DFT results

compound & symmetry & method & remark & result \\
\hline
Y₃Sc₄Pb₃C₂ & No. 139 & DFT-r2SCAN & - & density 6.79 g/cm³; energy above competing phases 10 meV/atom; states at Fermi level 0.42 per eV per atom \\
NaBa2Nb3O10 & I-4m2 & DFT-r2SCAN & - & volume 15 Å³/atom \\
In₃PO₄ & No. 1 & r2SCAN with independent particles and G0W0's gap, where absorption reaches 1 per μm & by direct transitions alone, 0.47 eV above the indirect gap & photon energy at which absorption reaches 1 per μm 1.72 eV \\
LaYB₄C₄ & No. 83 & DFT-r2SCAN & - & density 4.84 g/cm³; energy above competing phases 19 meV/atom; cohesive energy 6.82 eV/atom; states at Fermi level 0.18 per eV per atom \\
DyWB₄ & No. 55 & DFT-r2SCAN & - & Debye mean of the sound speeds 4.96 km/s; highest sound speed in any direction 7.18 km/s; lowest sound speed in any direction 4.21 km/s; acoustic impedance of a polycrystal 72.2 MRayl; least lattice thermal conductivity at 300 K by Cahill's model 1.44 W/(m K) \\
Zr2PtGa2 & P4/mbm & DFT-r2SCAN & - & density 9.63 g/cm³; energy above competing phases 19 meV/atom; cohesive energy 5.47 eV/atom; states at Fermi level 0.33 per eV per atom \\
MgCdSnSe₄ & No. 62 & r2SCAN, of the electrons alone, at long wavelengths & - & refractive index 2.657; birefringence 0.222 \\
TcBe₂ & No. 227 & PBEsol with the coupling to phonons & - & Sommerfeld coefficient γ 4.43 mJ/(mol K²) \\